According to PET-MAD, the (010) surface of Ti₃Sn₇O₂₀ [Cmmm] has an adsorption energy of whole CH4 by a learned potential, which relaxed the structures of -0.32 eV.